Simulation summary

| formula | system | functional | remark | stable charge with the Fermi level at the VBM of Si0.5Ge0.5 [e] | stable charge with the Fermi level at the CBM of Si0.5Ge0.5 [e] |
|---|---|---|---|---|---|
| a Ge vacancy near the interface of SiO2 on Si0.5Ge0.5(001) strained to Si | 6.4 Å into the Si0.5Ge0.5 from interface 1, at a site bonded to 2 Ge + 2 Si | DFT-r2SCAN | one site in one model; shallow levels aren't counted; a nearby site is lower; a lower state of another sort isn't counted | -1 | -2 |